Computed values

r²SCAN ΔSCF on HSE06 geometries gives an In atom (bonded to 1 H at 2.11 Å and 3 As at 2.56 to 2.58 Å; bonded to the added H; 8.0 Å into the In0.5Ga0.5As from the interface) at interstitial H (charge +1; 9.0 Å into the In0.5Ga0.5As from the interface) in a stack of As-terminated In0.5Ga0.5As(001) capped with Al2O3 (remark: atoms' shifts narrowly missed their lab check; one small model of the interface; the alloy is an ordered stand-in) an EB(In 3d, with defect) − EB(In 3d, same atom without defect) of 0.74 eV. harmonic transition-state theory on rev-vdW-DF2 gives the surface reaction CH2OH_ads → CHOH_ads + H_ads on RuAl(110), Al/Ru termination (remark: this method missed its lab check on barriers) a log10 of the rate constant of the forward reaction in s⁻¹ at 200 °C of 13.0, a log10 of the rate constant of the forward reaction in s⁻¹ at 300 °C of 13.0, a log10 of the rate constant of the forward reaction in s⁻¹ at 400 °C of 13.0 and a log10 of the reverse reaction rate per site in s⁻¹ at unit coverages and 300 °C of 7.0.